[DFT (r2SCAN)] Sn3YLa5 [P63/mcm]: avg. Bader charge (La) = 0.93 e, avg. Bader charge (Y) = 1.09 e, avg. Bader charge (Sn) = -1.92 e
[DFT (r2SCAN)] Sc5PtCu4 [P4/mmm]: avg. Bader charge (Sc) = 1.53 e, avg. Bader charge (Pt) = -1.84 e, avg. Bader charge (Cu) = -1.46 e